* amorphous Ga-Zn mixed oxide with a molar Ga-to-Zn ratio of 1:5, Zn atom (bonded to 4 O; 2.64 Å from the defect) at interstitial H (charge +1; as a hydroxyl; nearest metals Zn at 2.6 Å, Zn at 2.6 Å, Zn at 2.7 Å, Zn at 3.1 Å and Ga at 3.4 Å): HSE06 on r2SCAN geometries (remark: such values missed their lab check; a learned potential made the glass; includes a lasting rearrangement of the glass) quadrupole coupling C_Q of ⁶⁷Zn 29.3 MHz